Crystal; Symmetry; Theory; Cohesive energy of the solid [eV/atom]
LiZnNO4; #82; AFQMC; 3.652